r2SCAN predicts that the Cd2Si2AsP3 (11-1) surface (space group #5) has a surface energy of 0.76 J/m2.
r²SCAN+rVV10 predicts that the Na7Ge3Se7 (111) surface (space group #2) has a surface energy of 0.38 J/m2.
r2SCAN predicts that the Li2Cd3GeTe3Se3 (010) surface (space group #1) has a surface energy of 0.24 J/m2.
r2SCAN predicts that the CaCu2Ga (10-13) surface (space group #194) has a surface energy of 1.06 J/m2.
r2SCAN predicts that the four-layer hexagonal BaRuO3 (10-12) surface has a surface energy of 1.14 J/m2.
r2SCAN gives the PdF2-type NiF2 (201) surface (space group #205) a surface energy of 0.98 J/m2.
r2SCAN predicts that the (112) surface of ZrRuOsSi (space group P4/nmm) has a surface energy of 2.22 J/m2.
r2SCAN gives the Na3BiSb2Se6 (12-1) surface (space group #2) a surface energy of 0.28 J/m2.